Simulation summary

Crystal, Symmetry, Case, Method, Magnetic moment [μ_B/atom]
RuMg6S6O2, I4/mmm, -, r2SCAN+rVV10, 0.13
V3WO8, Cmmm, biaxially strained by +2% in the (001) plane, r²SCAN, 0.42